| Compound | Symmetry | System | Method | Seebeck coefficient at 600 K and an electron concentration of 10¹⁹ cm⁻³ in the constant relaxation time approximation [uV/K] | Transport effective mass at an electron density of 10¹⁹ cm⁻³ and 600 K [m0] | n-type complexity factor N<sub>v</sub>*K* at 600 K and n = 10¹⁹ cm⁻³ | Doping-optimized n-type power factor at 600 K for a 10 fs scattering time [μW/(cm K²)] | (S²σ)_max for electron doping along the highest-PF axis (CRTA, τ = 10 fs, T = 600 K) [μW/(cm K²)] | Peak σS² along the most favorable axis relative to σS² along the least favorable axis at equal n-type doping (600 K) |
|---|---|---|---|---|---|---|---|---|---|
| β-GaS | P6<sub>3</sub>/mmc, no. 194 | temperature: 600, bands: hse06, doping: 19 | Boltzmann transport at a constant relaxation time (r2SCAN's bands fitted to HSE06's, with spin-orbit coupling) | -434 | 0.51 | 4.9 | 41.7 | 45.0 | 1.3 |